Formula	Symmetry	System	Method	Remark	Defect formation enthalpy ΔHf [eV]
AgCuNiSn	R-3m	neutral Ni vacancy, 32-atom cell, from the pure elements	LDA	doubtful: it includes the strain energy of another functional's geometry	0.19
SrMgCu₁₀	#47	Cuᵢ⁰, relative to the pure elements, supercell of 24 atoms	HSE	doubtful: it includes the strain energy of another functional's geometry	0.27
Hf₂Zr₂S₅Se₃	#156	Sᵢ⁰, relative to the pure elements, supercell of 36 atoms	r2SCAN+D3(BJ)-ATM	-	1.09
Pb6CdSnS8	P2/m	neutral Sn-on-S antisite (next to 1 Cd and 5 Pb), 32-atom cell, from the pure elements	SCAN+rVV10	doubtful: it includes the strain energy of another functional's geometry	2.81